First-principles data

* HfZrO4 [I41/a]: HSE06@PBE calculated smallest direct gap 6.278 eV
* InTe [Fm-3m], -3.6% biaxial strain in the (001) plane: DFT (PBEsol) (remark: doubtful) mean Fermi velocity 11.29 10⁵ m/s
* Ga [Cmce], +1% uniaxial strain along [010]: DFT (PBEsol) longest distance from Ga to its first shell of neighbours 2.791 Å, mean transverse strain -0.226 %
* AuGaSeTe [R3m]: DFT (PBEsol) lattice constant a 4.295 Å, lattice constant c 20.39 Å, density 7.238 g/cm³, mean distance to the nearest neighbour 2.499 Å, shortest distance from Te to its first shell of neighbours 2.725 Å